First-principles data

r2SCAN+U+rVV10 predicts that KFeAuI5 (C2/c, No. 15) has a mean Bader basin volume (K) of 24.0 Å³, a mean Bader basin volume (Fe) of 14.2 Å³, a mean Bader basin volume (Au) of 28.8 Å³ and a mean Bader basin volume (I) of 50.1 Å³. DFT (r2SCAN) gives schreibersite (Fe3P) a mean Bader basin volume (Fe) of 10.5 Å³ and a mean Bader basin volume (P) of 13.8 Å³. DFT (r2SCAN) predicts that Ta5Mo4Mn (P4/mmm, No. 123) has a mean Bader basin volume (Ta) of 15.4 Å³, a mean Bader basin volume (Mo) of 17.6 Å³ and a mean Bader basin volume (Mn) of 14.6 Å³. DFT (r2SCAN) predicts that YPdSn (P-62m) has a mean Bader basin volume (Y) of 16.2 Å³, a mean Bader basin volume (Pd) of 23.2 Å³ and a mean Bader basin volume (Sn) of 26.6 Å³. DFT (r2SCAN) gives Y2CuAl3 (Cm) a mean Bader basin volume (Y) of 16.7 Å³, a mean Bader basin volume (Cu) of 23.9 Å³ and a mean Bader basin volume (Al) of 21.4 Å³. DFT (r2SCAN) predicts that MoOs3 (P6_3/mmc, No. 194) has a mean Bader basin volume (Mo) of 11.8 Å³ and a mean Bader basin volume (Os) of 15.2 Å³. r2SCAN+rVV10 gives (H3O)2C2O2N8 (C2/m, No. 12) a mean Bader basin volume (C) of 6.5 Å³, a mean Bader basin volume (H) of 1.3 Å³, a mean Bader basin volume (O) of 14.7 Å³ and a mean Bader basin volume (N) of 11.3 Å³. DFT (r2SCAN) gives AgZn6Ga (Amm2) a mean Bader basin volume (Ag) of 17.9 Å³, a mean Bader basin volume (Zn) of 14.3 Å³ and a mean Bader basin volume (Ga) of 16.3 Å³. DFT (r2SCAN) predicts that Ba5Ru2O9(O2) (C2/c, No. 15) has a mean Bader basin volume (Ba) of 22.5 Å³, a mean Bader basin volume (Ru) of 9.8 Å³ and a mean Bader basin volume (O) of 13.4 Å³. DFT (r2SCAN) gives CaYCuSeS2 (Cmcm, No. 63) a mean Bader basin volume (Ca) of 14.1 Å³, a mean Bader basin volume (Y) of 14.3 Å³, a mean Bader basin volume (Cu) of 13.5 Å³, a mean Bader basin volume (Se) of 30.6 Å³ and a mean Bader basin volume (S) of 29.4 Å³. r2SCAN+rVV10 predicts that Na3NpO4(OH)2·6H2O (C2/c) has a mean Bader basin volume (Na) of 8.4 Å³, a mean Bader basin volume (Np) of 13.6 Å³, a mean Bader basin volume (O) of 17.3 Å³ and a mean Bader basin volume (H) of 1.9 Å³. DFT (r2SCAN) gives Hf2Zr6Co3Au (C222, No. 21) a mean Bader basin volume (Hf) of 18.4 Å³, a mean Bader basin volume (Zr) of 18.1 Å³, a mean Bader basin volume (Co) of 19.2 Å³ and a mean Bader basin volume (Au) of 25.6 Å³. r2SCAN+rVV10 gives Cs2Li2HfTe4 (C222, No. 21) a mean Bader basin volume (Cs) of 40.7 Å³, a mean Bader basin volume (Li) of 4.1 Å³, a mean Bader basin volume (Hf) of 17.5 Å³ and a mean Bader basin volume (Te) of 56.6 Å³. r2SCAN+rVV10 gives Ba12In3O4 (Im-3, No. 204) a mean Bader basin volume (Ba) of 34.4 Å³, a mean Bader basin volume (In) of 59.2 Å³ and a mean Bader basin volume (O) of 16.9 Å³. r2SCAN+rVV10 predicts that Ag2SnTe2 (Pm, No. 6) has a mean Bader basin volume (Ag) of 21.2 Å³, a mean Bader basin volume (Sn) of 27.7 Å³ and a mean Bader basin volume (Te) of 34.4 Å³. DFT (r2SCAN) gives BaSi6ON8 (Imm2) a mean Bader basin volume (Ba) of 25.8 Å³, a mean Bader basin volume (Si) of 3.1 Å³, a mean Bader basin volume (O) of 13.8 Å³ and a mean Bader basin volume (N) of 16.6 Å³. r2SCAN+rVV10 gives Ag2MnGeSe4 (Pmn2_1, No. 31) a mean Bader basin volume (Ag) of 23.2 Å³, a mean Bader basin volume (Mn) of 15.4 Å³, a mean Bader basin volume (Ge) of 15.8 Å³ and a mean Bader basin volume (Se) of 30.6 Å³. r2SCAN+rVV10 predicts that Sr2PtAs2 (C2/m, No. 12) has a mean Bader basin volume (Sr) of 19.4 Å³, a mean Bader basin volume (Pt) of 27.7 Å³ and a mean Bader basin volume (As) of 30.4 Å³. DFT (r2SCAN) predicts that HfVSi (P4/nmm, No. 129) has a mean Bader basin volume (Hf) of 15.0 Å³, a mean Bader basin volume (V) of 11.7 Å³ and a mean Bader basin volume (Si) of 20.8 Å³. DFT (r2SCAN) predicts that NaBa4B10O18BrF2 (P2_1/c, No. 14) has a mean Bader basin volume (Na) of 8.2 Å³, a mean Bader basin volume (Ba) of 24.5 Å³, a mean Bader basin volume (B) of 1.3 Å³, a mean Bader basin volume (O) of 14.0 Å³, a mean Bader basin volume (Br) of 39.6 Å³ and a mean Bader basin volume (F) of 15.8 Å³. DFT (r2SCAN) predicts that Sc3InO (Cmcm, No. 63) has a mean Bader basin volume (Sc) of 13.8 Å³, a mean Bader basin volume (In) of 35.9 Å³ and a mean Bader basin volume (O) of 12.9 Å³. DFT (r2SCAN) gives Ba2Sr4Ca3 (C2/m) a mean Bader basin volume (Ba) of 49.5 Å³, a mean Bader basin volume (Sr) of 42.3 Å³ and a mean Bader basin volume (Ca) of 70.8 Å³. DFT (r2SCAN) gives Ti5Pd6Cu (Immm) a mean Bader basin volume (Ti) of 10.5 Å³, a mean Bader basin volume (Pd) of 19.1 Å³ and a mean Bader basin volume (Cu) of 12.8 Å³. DFT (r2SCAN) predicts that luzonite Ga3AlAs4 (P-43m, No. 215) has a mean Bader basin volume (Ga) of 16.6 Å³, a mean Bader basin volume (Al) of 7.4 Å³ and a mean Bader basin volume (As) of 31.3 Å³. DFT (r2SCAN) gives Lu15ZrO24 (C2, No. 5) a mean Bader basin volume (Lu) of 12.4 Å³, a mean Bader basin volume (Zr) of 11.4 Å³ and a mean Bader basin volume (O) of 14.9 Å³. DFT (r2SCAN) predicts that Ca2Au3 (Immm, No. 71) has a mean Bader basin volume (Ca) of 13.9 Å³ and a mean Bader basin volume (Au) of 29.3 Å³. DFT (r2SCAN) gives Th3P4-type U3As4 (I-43d) a mean Bader basin volume (U) of 20.7 Å³ and a mean Bader basin volume (As) of 24.3 Å³. DFT (r2SCAN) gives AgHf2(PO4)3 (R-3c, No. 167) a mean Bader basin volume (Ag) of 22.6 Å³, a mean Bader basin volume (Hf) of 9.8 Å³, a mean Bader basin volume (P) of 2.8 Å³ and a mean Bader basin volume (O) of 16.5 Å³. DFT (r2SCAN) predicts that W6Mn6C (Fd-3m, No. 227) has a mean Bader basin volume (W) of 15.7 Å³, a mean Bader basin volume (Mn) of 10.8 Å³ and a mean Bader basin volume (C) of 9.8 Å³. DFT (r2SCAN) gives ZrPdAu (I4mm, No. 107) a mean Bader basin volume (Zr) of 13.0 Å³, a mean Bader basin volume (Pd) of 19.1 Å³ and a mean Bader basin volume (Au) of 21.6 Å³. DFT (r2SCAN) gives Sc2Zn3Ga (Pmm2, No. 25) a mean Bader basin volume (Sc) of 12.0 Å³, a mean Bader basin volume (Zn) of 19.2 Å³ and a mean Bader basin volume (Ga) of 21.4 Å³. DFT (r2SCAN) gives MnNiRuZn (P4mm) a mean Bader basin volume (Mn) of 10.2 Å³, a mean Bader basin volume (Ni) of 12.7 Å³, a mean Bader basin volume (Ru) of 16.3 Å³ and a mean Bader basin volume (Zn) of 11.3 Å³.